{"compound": "orthorhombic Cu3TaAs2I2", "space_group": "Imm2, No. 44", "method": "r²SCAN", "remark": "doubtful: it includes the strain energy of another functional's geometry", "formation energy from the elements [eV atom⁻¹]": 0.06}
{"compound": "InSc2AlN4", "space_group": "I-4m2", "method": "GGA-PBE", "formation energy from the elements [eV atom⁻¹]": -1.04}
{"compound": "trigonal PtMoSe3Te", "space_group": "P3m1, No. 156", "method": "PBE+D3(BJ)", "formation energy from the elements [eV atom⁻¹]": -0.16}
{"compound": "tetragonal CaTiO2Te", "space_group": "P4/mmm, No. 123", "method": "GGA-PBE", "formation energy from the elements [eV atom⁻¹]": -1.93}
{"compound": "monoclinic NbMo3S8", "space_group": "Pm, No. 6", "method": "PBE+D3(BJ)", "formation energy from the elements [eV atom⁻¹]": -0.88}
{"compound": "tetragonal NbPtSiP", "space_group": "P4/nmm, No. 129", "method": "GGA-PBEsol", "formation energy from the elements [eV atom⁻¹]": -0.48}
{"compound": "tetragonal ordered Hf0.5Zr0.5Ga3", "space_group": "I4mm, No. 107", "method": "GGA-PBEsol", "formation energy from the elements [eV atom⁻¹]": -0.50}
{"compound": "tetragonal Gd7Fe4InGe12", "space_group": "P4/m, No. 83", "method": "PBE+U", "formation energy from the elements [eV atom⁻¹]": -0.58}
{"compound": "hexagonal BaZrS3", "space_group": "P63/mmc, No. 194", "method": "rev-vdW-DF2", "remark": "doubtful: it includes the strain energy of another functional's geometry", "formation energy from the elements [eV atom⁻¹]": -1.95}
{"compound": "trigonal Au4V2O7", "space_group": "P-3m1, No. 164", "method": "GGA-PBE", "formation energy from the elements [eV atom⁻¹]": -0.79}
{"compound": "Sn4SiGe5", "space_group": "Imm2", "method": "LDA", "remark": "doubtful: it includes the strain energy of another functional's geometry", "formation energy from the elements [eV atom⁻¹]": 0.07}
{"compound": "monoclinic ordered Bi2Se1.5Te1.5", "space_group": "Pm, No. 6", "method": "PBE+D3(BJ)", "formation energy from the elements [eV atom⁻¹]": -0.27}